DFT results

| Crystal | Symmetry | Method | Barrier height for layer gliding [meV Å⁻²] | Energy barrier for interlayer sliding at the more resistant gap if two exist [meV Å⁻²] |
|---|---|---|---|---|
| 1T-zirconium ditelluride | #164 | r2SCAN+rVV10 | 3.77 | 3.77 |
| Ge2Si5H2 | #8 | r2SCAN+D4 | 0.77 | 0.77 |
| Ni2SbTe2 | #194 | r2SCAN+rVV10 | 5.03 | 5.03 |
| 2H-lanthanum dibromide | - | r2SCAN+D4 | 0.83 | 0.83 |
| tungsten ditelluride | #160 | r2SCAN+D4 | 1.56 | 1.56 |
| 1T-tantalum carbosulfide | - | r2SCAN+rVV10 | 1.64 | 1.64 |